PBEsol run on tetragonal YInBi2(110) slab (P4/mmm, #123), 11.8 Å slab finished: work function = 3.9 eV
LDA run on cubic PdAu7 (Fm-3m, #225), substitutional Cd impurity at the Pd site, 1 out of 4 finished: density of states within about 0.4 eV of the Fermi level = 0.303 states/eV per atom
SevenNet-0 (machine-learned potential) run on tetragonal BaMn2Bi2 (I4/mmm, #139) (remark: not the ground state) finished: volume = 29 Å³/atom
HISS run on triclinic Zr2TaSe5Te (P1, #1) finished: density of states within about 0.4 eV of the Fermi level = 0.246 states/eV per atom
LAK run on ilmenite-type calcium tin oxide, substitutional Ga impurity at the Sn site, 1 out of 8 finished: net spin moment of the cell = 1 μB, largest spin moment on one atom = 0.111 μB
HISS+SOC run on BaPt4Si4, (100)-oriented slab, around 13 Å in thickness, indices relative to the ordered structure's axes finished: calculated band gap = 0.0 eV
PBEsol run on tetragonal MgSc3Fe2(110) slab (P4/mmm, #123), 11.0 Å slab finished: magnetic moment = 0.3 μB/atom
r2SCAN+SOC run on ZrNbGa (I4/mmm), Zn substituting for Ga, 1 in 10 finished: density of states within about 0.4 eV of the Fermi level = 0.769 states/eV per atom
r2SCAN run on monoclinic HfTaS3Se (Pm, #6), two-dimensional (2D) nanosheet, number of layers: 1 (remark: doubtful: it includes the strain energy of another functional's geometry) finished: formation energy = -1.4 eV/atom
r2SCAN0+SOC run on monoclinic LuIn8As9 (Cm, #8), mid pair (remark: doubtful: it includes the strain energy of another functional's geometry) finished: interaction energy of the pair (negative for attraction) = -0.028 eV
PBEsol run on tetragonal TiNb3C2N2 (I4/mmm, #139), substitutional Hf impurity at the Nb site (next to 2 C and 4 N), 1 out of 12 finished: density of states within about 0.4 eV of the Fermi level = 0.394 states/eV per atom
HSE06 run on monoclinic Hf4Nb2Al3C3 (C2/c, #15), neutral H interstitial defect, supercell size: 24 atoms finished: density of states within about 0.4 eV of the Fermi level = 0.241 states/eV per atom
r2SCAN run on Ru3Co (P63/mmc), (0001) surface, 4.2 Å film finished: density of states within about 0.2 eV of the Fermi level = 1.181 states/eV per atom, spin polarisation near the Fermi level = 19.48 %, largest spin moment on one atom = 2.124 μB
PBEsol run on AuCu4Sn3 (Pmm2) finished: density of states within about 0.4 eV of the Fermi level = 0.412 states/eV per atom
PBEsol run on hexagonal MgHf4InN2(11-20) slab (P-6m2, #187), 6.4 Å slab finished: work function = 3.4 eV
BEEF-vdW run on monoclinic Ca2MgTl4Al2 (C2/m, #12) (remark: doubtful: it includes the strain energy of another functional's geometry) finished: energy of mixing from Ca3Tl4Al2 and Mg3Tl4Al2 in the C2/m structure = -14.22 meV/atom
optB88-vdW run on monoclinic Pd2Ag5 (C2/m, #12), neutral Pd vacancy, 28-atom simulation cell, Ag-rich chemical potentials (remark: doubtful: it includes the strain energy of another functional's geometry) finished: formation energy = 0.7 eV
r2SCAN run on tetragonal Ca2TaPt3Si4 (P-4m2, #115), neutral Si vacancy (site 1 of 3), supercell size: 40 atoms finished: mean outward shift of the defect site's first shell of neighbours = 0.025 Å, largest shift of a host atom = 0.079 Å
PBEsol run on orthorhombic La6Ag3Au (Amm2, #38) finished: longitudinal speed of sound in a polycrystal = 2.945 km/s, transverse speed of sound in a polycrystal = 1.554 km/s, elastic Debye temperature = 171.8 K
PET-OMAD-S (machine-learned potential) run on Mg2SnSiAs4 (I-4) finished: volume = 25 Å³/atom
PBEsol run on orthorhombic La5Ru2Ga (Fmmm, #69), substitutional Lu impurity at the La site (site 1 of 3), 1 out of 20 finished: substitution energy = -0.1 eV
PBEsol run on rhombohedral BaNiCu2(11-20) slab (R3m, #160), 6.3 Å slab finished: work function = 3.2 eV
r2SCAN+rVV10+SOC run on tetragonal Ca2Pd3(100) slab (P4/mbm, #127), 3.5 Å slab finished: density of states within about 0.2 eV of the Fermi level = 0.454 states/eV per atom
PBEsol run on tetragonal RbKZrCl6 (I-4, #82) finished: mean electronic relative permittivity = 3.014, long-wavelength refractive index (mean over directions) = 1.736, birefringence (extraordinary less ordinary index) = -0.004